DFT results

According to r2SCAN, Ba$_{8}$InIrPt$_{2}$ (P2/m) has a net magnetic moment of 0.03 μB/atom.
According to r2SCAN, YPd2Ga (P63/mmc) has a permittivity at 633 nm (ε1) of -7.2 and a permittivity at 633 nm (ε2) of 9.1.
According to r2SCAN+rVV10 shifted to the HSE06 gap, As$_{2}$Se$_{3}$ (C2/m) has a calculated onset above band gap of 0.08 eV, an onset of direct absorption at 10 per μm of 1.62 eV, a direct absorption at 589 nm of 36 per μm and an efficiency of an ideal solar cell 0.5 μm thick by direct absorption of 29.9 %.
According to r2SCAN, GaYZn$_{2}$ (P6$_{3}$/mmc) has a mean Bader basin volume (Y) of 16.2 Å³, a mean Bader basin volume (Zn) of 18.2 Å³ and a mean Bader basin volume (Ga) of 21.2 Å³.
According to r2SCAN+rVV10 shifted to the HSE06 gap, K$_{3}$Nd$_{2}$Se$_{6}$Sm (C2/m) (remark: 4f levels left out) has an onset of direct absorption at 1 per μm of 3.25 eV, a calculated onset above band gap of 0.62 eV, an onset of direct absorption at 10 per μm of 3.37 eV, a direct absorption at 589 nm of 0.00 per μm and an efficiency of an ideal solar cell 0.5 μm thick by direct absorption of 2.0 %.
At the r2SCAN+U level, Ag$_{5}$Cu$_{3}$O$_{16}$P$_{4}$ (C2/c) shows a nearest neighbours (P–O) of 1.52 Å, a nearest neighbours (Cu–O) of 1.92 Å and a nearest neighbours (Ag–O) of 2.21 Å.
At the r2SCAN level, Ho$_{2}$Ni$_{3}$Si$_{5}$ (Ibam) shows an elastic constant (C11) of 244 GPa, an elastic constant (C12) of 115 GPa, an elastic constant (C13) of 97.8 GPa, an elastic constant (C22) of 242 GPa, an elastic constant (C23) of 92.0 GPa and an elastic constant (C33) of 232 GPa.
According to r2SCAN+U, Lu2MgWO6 (P1) has an electron density of states mass of 11 m_e, an effective density of conduction states at 300 K of 9.4e+20 per cm³, a distance to the next conduction band of its spin of 0.82 eV, a hole mass of 13 m_e, a hole density of states mass of 13 m_e and an effective density of valence states at 300 K of 1.1e+21 per cm³.
At the r2SCAN+U level, CaCrKO$_{4}$ (P2$_{1}$/m) shows a volume of 16.1 Å³/atom.
At the r2SCAN+rVV10 level, BiBrSr$_{4}$Te$_{2}$ (I4/mmm) shows a mean electron effective mass of 0.36 m_e.
At the r2SCAN level, CoLa$_{2}$Ni$_{2}$ (Immm) shows an electrons per atom (filled shells, La 5d) of 2.5, a band centre from the Fermi level (filled shells, La 5d) of -2.12 eV, an electrons per atom (filled shells, La 4f) of 0.2, a band centre from the Fermi level (filled shells, La 4f) of -1.68 eV, an electrons per atom (filled shells, Co 3d) of 7.7 and a band centre from the Fermi level (filled shells, Co 3d) of -2.53 eV.
According to r2SCAN, TaVSn (I4mm) has a reflectance (450 nm) of 51 %, a reflectance (550 nm) of 53 %, a reflectance (633 nm) of 54 % and a reflectance (650 nm) of 55 %.
At the r2SCAN level, MgAg4Zn8 (Pmm2) shows an electrons per atom (filled shells, Ag 4d) of 9.9, a band centre from the Fermi level (filled shells, Ag 4d) of -5.39 eV, an electrons per atom (filled shells, Zn 3d) of 10 and a band centre from the Fermi level (filled shells, Zn 3d) of -7.76 eV.
At the r2SCAN + spin-orbit coupling level, As$_{2}$K$_{3}$Li$_{3}$ (R$\bar{3}$m) shows a r2SCAN gap with the coupling of 1.41 eV.
At the HSE06 level, Br$_{8}$Fe$_{2}$Ir (Cm) shows a calculated least direct gap of 1.68 eV and a calculated band gap with spin-orbit coupling of 1.56 eV.
According to r2SCAN+rVV10, BaHgI$_{4}$ (I4$_{1}$/amd) has a nearest neighbours (Hg–I) of 2.81 Å and a nearest neighbours (Ba–I) of 3.49 Å.